CrMnO6Sr2 in Fm-3m | r2SCAN+U | volume per atom 11.1 Å^3/atom
HfNi5 in F-43m | DFT (r2SCAN) | unscreened intraband plasma energy 2.87 eV | lowest-energy plasmon 9.68 eV | −ε′/ε″ (633 nm) 0.49 | solar absorptance αs (opaque) 35 % | visible light transmittance of a 10 nm film 23 % | mean imaginary part of the interband dielectric function from 800 to 2500 nm 64
Gd2NiPt2Sn3Y in Amm2 | DFT (r2SCAN) | density of states at the Fermi level 0.29 per eV per atom
Ca2Ge4Rh3Zn in P-4m2 | DFT (r2SCAN) | real part of the dielectric function at 633 nm -7.6 | ε2 at 633 nm 8.4
BaBiIMg in R-3m | hybrid DFT (HSE06) | calculated direct band gap 1.74 eV | calculated band gap with SOC 1.14 eV | calculated spin-orbit-corrected direct band-gap energy 1.16 eV
ZrI4 in C2/c | r2SCAN+rVV10 | mean Bader atomic volume of zirconium 14.5 Å^3 | mean Bader atomic volume of iodine 47.2 Å^3
B8O in Cm | DFT (r2SCAN) | bulk modulus B0 216 GPa
KHC4O4Cl2 in P1 | DFT (r2SCAN) | number of electrons in occupied 2p states per O atom 4.7 | oxygen 2p band centre (filled states only, valence band top at zero) -3.35 eV | number of electrons in occupied 3p states per Cl atom 5.0 | chlorine 3p band centre (filled states only, valence band top at zero) -3.09 eV
C2InNaO6 in R-3 | DFT (r2SCAN) | number of electrons in occupied 2p states per O atom 4.7 | oxygen 2p band centre (filled states only, valence band top at zero) -3.07 eV
K4NbO12U3 in Im-3m | hybrid DFT (HSE06) | size of the largest magnetic moment inside any uranium atomic sphere 0.88 Bohr magnetons
Cl6In2SnZn in P1 | r2SCAN+rVV10 shifted to the HSE06 gap | refractive index at 589 nm in a direction 27° from the a axis 2.16 | refractive index n at 16° from [010] (λ = 589 nm) 2.29 | n (λ = 589 nm, E at 34° to c) 2.37
CaCl8Cs3Tl3 in R-3m | r2SCAN+rVV10 | energy above the convex hull 62 meV per atom | cohesive energy of the solid 3.42 eV atom⁻¹ | ρ 3.93 g/cm3 | spin-orbit-corrected formation energy per atom -1.909 eV atom⁻¹
Rb2Pd3S4 in Fmmm | r2SCAN shifted to the HSE06 gap | RI at 589 nm (along a) 2.76 | refractive index at 589 nm for light polarized along b 2.77 | refractive index nc at 589 nm 2.94
Cu2In2MgS5 in Cm | DFT (r2SCAN) | bulk modulus B0 70 GPa
CuGeSi2Sr2 in Fmmm | DFT (r2SCAN) (remark: metallic, and in good metals electrons carry most of the heat) | κel at room temperature from the Wiedemann–Franz relation 16 W/m-K | Pugh ratio (K/G) 1.24 | speed of longitudinal sound waves 5.47 km/s | transverse elastic wave velocity vt 3.41 km/s | average elastic wave velocity vm 3.76 km/s | ΘD 393 K | minimum lattice thermal conductivity 0.85 W/m-K
F5Nb2 in Im-3m | DFT (r2SCAN) | density-of-states mass of conduction electrons 12 m_0 | effective density of states at the conduction band edge at room temperature 1.1e+21 per cm³ | energy separation to the next conduction band of the same spin 1.09 eV | spin splitting between the conduction band edges 0.91 eV | hole mass 27 m_0 | mh* (DOS) 7.6 m_0